## Zr3Co6AlIn2 (space group Immm)
HSE06 results
remark: doubtful
E$_{form}$: -0.49 eV per atom

## cubic InCuPdHf (space group F$\bar{4}$3m)
r2SCAN results
E$_{form}$: -0.48 eV per atom

## orthorhombic ordered Cd$_{0.5}$Mg$_{0.5}$S (space group Pmn2$_1$)
PBEsol results
E$_{form}$: -1.03 eV per atom

## trigonal BiHgCsF$_6$ (space group P312)
r2SCAN+SOC results
E$_{form}$: -2.25 eV per atom

## cubic Zn$_2$Ge (space group Fm$\bar{3}$m)
PBEsol results
E$_{form}$: 0.09 eV per atom

## rhombohedral ordered VSe$_{0.25}$S$_{1.75}$ (space group R3m)
HSE06+D3(BJ) results
E$_{form}$: -1.07 eV per atom

## orthorhombic ordered CdSe$_{0.6}$Te$_{0.4}$ (space group Imm2)
HSE06 results
E$_{form}$: -0.69 eV per atom

## tetragonal BSi$_2$Sb (space group I$\bar{4}$2d)
PET-OMAD-S (machine-learned potential) results
E$_{form}$: 0.11 eV per atom